Computed values

DFT (PBEsol) gives C2Ge4Si4SnZr [No. 25] (superlattice with a 1 + 1 repeat) a mean distance from Zr to its 2 nearest neighbours of 2.165 Å.